Simulation summary

[r2SCAN molecular dynamics] W(110), with half a layer of O in threefold hollows (2×1), recoil ejection of O from the surface, kick along the outward normal to the O atom, which has 3 O-W bonds to the surface and is outermost, 1.13 nm² cell at 0 K (remark: this method missed its lab check on differences between elements' cohesive energies; from the kinematics of one elastic head-on hit from behind, so not a sputtering threshold): minimum He ion energy to give the threshold recoil = 11.8 eV, minimum Ne ion energy to give the threshold recoil = 7.67 eV, minimum Ar ion energy to give the threshold recoil = 9.26 eV, minimum Kr ion energy to give the threshold recoil = 14.0 eV, minimum Xe ion energy to give the threshold recoil = 19.5 eV, minimum electron energy to give the threshold recoil = 52.5 keV
[r2SCAN molecular dynamics] (111)-oriented Si slab terminated with one H per top atom and then given 0.9 F-for-H substitutions per nm², recoil ejection of F from the surface, kick along the outward normal to the F atom, which has 1 F-Si bond to the surface and is outermost, 1.15 nm² cell at 0 K (remark: this method missed its lab check on differences between elements' cohesive energies; from the kinematics of one elastic head-on hit from behind, so not a sputtering threshold): minimum He ion energy to give the threshold recoil = 11.3 eV, minimum Ne ion energy to give the threshold recoil = 6.51 eV, minimum Ar ion energy to give the threshold recoil = 7.44 eV, minimum Kr ion energy to give the threshold recoil = 10.8 eV, minimum Xe ion energy to give the threshold recoil = 14.7 eV, minimum electron energy to give the threshold recoil = 53.5 keV
[r2SCAN molecular dynamics] amorphous SiO2 with 4.1 Si-CH3 per nm², recoil ejection of O from the surface, kick along the outward normal to the O atom, which has 2 O-Si bonds to the surface and lies 1.86 Å below the highest atom, 1.45 nm² cell at 0 K (remark: not checked against measurements; a learned potential made the glass; from the kinematics of one elastic head-on hit from behind, so not a sputtering threshold): minimum He ion energy to give the threshold recoil = 16.0 eV, minimum Ne ion energy to give the threshold recoil = 10.4 eV, minimum Ar ion energy to give the threshold recoil = 12.5 eV, minimum Kr ion energy to give the threshold recoil = 19.0 eV, minimum Xe ion energy to give the threshold recoil = 26.4 eV, minimum electron energy to give the threshold recoil = 69.8 keV
[r2SCAN molecular dynamics] initially clean Ru(0001) with 5.3 H atoms added per nm², recoil ejection of H from the surface, kick along the outward normal to the H atom, which has 3 H-Ru bonds to the surface and is outermost, 0.76 nm² cell at 0 K (remark: this method missed its lab check on differences between elements' cohesive energies; from the kinematics of one elastic head-on hit from behind, so not a sputtering threshold): minimum He ion energy to give the threshold recoil = 4.61 eV, minimum Ne ion energy to give the threshold recoil = 16.3 eV, minimum Ar ion energy to give the threshold recoil = 30.8 eV, minimum Kr ion energy to give the threshold recoil = 63.0 eV, minimum Xe ion energy to give the threshold recoil = 97.9 eV, minimum electron energy to give the threshold recoil = 1.36 keV